| compound | symmetry | case | expt. | method | remark | result |
|---|---|---|---|---|---|---|
| Ba2SbI | P4/mmm, no. 123 | +2.4% biaxial strain in the (001) plane | - | revPBE+D3(BJ) | doubtful | mean density of states in a window of roughly ±0.2 eV centred on EF 0.067 states/eV per atom |
| GeSiPAs | R3m | - | - | rev-vdW-DF2 | - | mean density of states in a window of roughly ±0.2 eV centred on EF 0.299 states/eV per atom; average band velocity magnitude at EF 9.920 10⁵ m/s |
| cubic perovskite strontium cobaltate | - | - | ordered moment = 2.1 μB (cubic perovskite, polycrystal, for Co, electrochemical synthesis) | DFT (PBEsol) | - | mean density of states in a window of roughly ±0.2 eV centred on EF 0.661 states/eV per atom; spin polarisation of the electronic states near the Fermi level -74.80 %; maximum site-projected spin moment 1.820 Bohr magnetons |
| OsBC | P-6m2, no. 187 | on the lattice of CoBC | - | RPBE | - | mean density of states in a window of roughly ±0.2 eV centred on EF 0.734 states/eV per atom; average band velocity magnitude at EF 4.449 10⁵ m/s |